DFT results

Crystal; Space group; Theory; Remark; Result
MgCr2ZrTe5; No. 8; r2SCAN+rVV10; the magnetic order is undecided; "maximum magnetic moment on an individual atom 3.81 μ_B; magnetic polarization J 0.37 T; magnitude of the spin polarization at the Fermi level 53 %; energy by which FM order is favored over the best competing order 0.0 meV per magnetic atom"
FePtIrTe5; No. 156; DFT (r2SCAN); -; calculated Eg 0.00 eV
LaAu2InO4; No. 2; DFT (r2SCAN); -; cell volume per atom 16.8 Å³/atom
Zr2MoO7; No. 2; r2SCAN+rVV10; -; "ρ_calc 5.14 g/cc; energy relative to competing phases 72 meV per atom; E_coh 6.84 eV/atom"
(10-13)-oriented Eu2LuS3 surface; No. 164; DFT (r2SCAN); -; surface energy γ 0.72 J/m²
Sb5B24O2N22Br6F; No. 1; r2SCAN+rVV10; -; ΔHf -1.31 eV/atom
Lu6CdSnO12; C2/c; hybrid DFT (HSE06); -; calculated Eg 4.08 eV
Ca2Pd2O5; No. 6; PET-MAD, harmonic, on a structure that the potential relaxed and DFT didn't; -; "MLIP-predicted lowest ω_opt(Γ) (< 0 if imaginary) 20 cm⁻¹; highest zone-centre mode wavenumber from an ML force field neglecting LO/TO splitting 636 cm⁻¹; phonon ω_min over cell-doubling q (ML potential, < 0 if imaginary) 9 cm⁻¹; largest imaginary phonon frequency from a machine-learning potential (given as negative, 0 if none) 0 cm⁻¹; MLIP maximum phonon frequency 638 cm⁻¹; average phonon frequency from a machine-learning interatomic potential 342 cm⁻¹"
GaSi3N5; Pm; DFT (r2SCAN); -; cell volume per atom 10.6 Å³/atom
Cs3NaRu2O8; No. 164; DFT (r2SCAN); -; ΔHf -1.49 eV/atom
BaCaS2; No. 141; DFT (r2SCAN); -; total magnetic moment per atom 0.00 μ_B/atom
NaFeMoO5; No. 15; DFT (r2SCAN); -; "maximum magnetic moment on an individual atom 3.62 μ_B; magnetic polarization J 0.00 T; energy by which FM order is favored over the best competing order -254 meV per magnetic atom"
FeScSe3; P-1; r2SCAN+rVV10; -; ΔHf -1.14 eV/atom
Mo2Si2O7; No. 14; r2SCAN+U; -; total magnetic moment per atom 0.00 μ_B/atom
CuSiF6; P-1; r2SCAN+U; -; calculated Eg 2.90 eV
Mg2TiVN4; No. 166; DFT (r2SCAN); -; "shear modulus G 166 GPa; E 400 GPa"